Calculated properties

At the level of a mean-field microkinetic model on rev-vdW-DF2 (worse than guessing on published processes), thermal ALD, Ni(CH2CHCH2)Cp/N₂H₄, Ni on Ni(111) (doses: 10 Pa for 2 s then 100 Pa for 10 s, with 5 s purges) (remark: this model missed its lab check; the model has no sink for the precursor's carbon, so any that stays limits growth; saturation is unsure, as dense layers rebuild the surface; self-limited growth) shows a net Ni growth per cycle (300 °C) of 2.1 atoms/nm² and a net Ni growth per cycle (400 °C) of 2.2 atoms/nm².